First-principles data

Crystal  Space group  System  Theory  Remark  Calculated electronic band gap [eV]  lab value
tetragonal VBi2SbO8  I-4  at p = 10 GPa  PBEsol  -  2.07  -
rhombohedral ordered CdSe0.4Te0.6  R3m  -  HSE06  -  1.04  CdSe0.4Te0.6 (alloy): band gap = 1.32 eV (minimum of gap versus composition)
IrAu3  I4/mmm  on the lattice of IrPt3  HSE03  -  0.00  -
Y2O2Se  P-3m1  -3% uniaxial strain along [11-20], other dimensions held  WC  -  1.93  -
chalcopyrite SnZnN2  -  -  HSE06  -  1.25  -
Ta2Si3C5  P3m1  -2.25% uniaxial strain along [0001], other dimensions held  MS-B86bl  -  0.00  -
Sr2CuPdAl6  Amm2  -  HSE03  -  0.00  -
CsRbH2I4  I422  -  HSE06  -  4.65  -
perovskite SnCaO3  -  -  DD-PBE0  -  4.97  optical gap = 4.44 eV (perovskite)
cubic ordered VCoSi0.25Ge0.75  P-43m  at p = 16 GPa  revM11  -  5.96  -
monoclinic SnTiS2Se2  Pm  at p = 2 GPa  HISS  doubtful  0.24  -
tetragonal Al3Ru2Cd  P4/mmm  -  HSE06  -  0.00  -